Simulation summary

Calculations on the (001) Ba₃NbAs₃O surface in No. 62 with r²SCAN+rVV10 yield a VBM depth below vacuum of 3.41 eV.

With r²SCAN+rVV10, we obtain for the (100) Li₂BeI₄ surface in No. 62 a VBM depth below vacuum of 6.79 eV.

Calculations on the (0001) InGeSe₃ surface in No. 162 with r²SCAN+rVV10 yield a VBM depth below vacuum of 6.19 eV.

With r²SCAN+rVV10, we obtain for the (001) ErAgTe₂ surface in No. 113 (remark: 4f levels left out) a VBM depth below vacuum of 5.36 eV.

With r2SCAN, we obtain for the (101̄4) CaZnO₂ surface in No. 166 a VBM depth below vacuum of 4.68 eV.

Calculations on the (110) Sr₂SnSe₄ surface in No. 40 with r²SCAN+rVV10 yield a VBM depth below vacuum of 6.23 eV.

With r²SCAN+rVV10, we obtain for the (001) thallium tetrafluoroaluminate surface in No. 123 a VBM depth below vacuum of 6.32 eV.

With r2SCAN, we obtain for the (0001) K₂Sn(BO₃)₂ surface in No. 166 a VBM depth below vacuum of 3.76 eV.

When InSb (F-43m) is measured, the ionisation energy is 4.8 eV (photoemission threshold). Calculations on the (101̄0) wurtzite indium antimonide surface in No. 186 with r²SCAN+rVV10 yield a VBM depth below vacuum of 4.73 eV.

With r²SCAN+rVV10, we obtain for the (001) Ge₄TeS₃ surface in No. 2 a VBM depth below vacuum of 4.45 eV.

With r²SCAN+rVV10, we obtain for the (101̄2) Ge₃Te₂Se surface in No. 164 a VBM depth below vacuum of 4.39 eV.

With r2SCAN, we obtain for the (211) surface of Ca2Nb2O7 in Fd-3m a VBM depth below vacuum of 5.80 eV.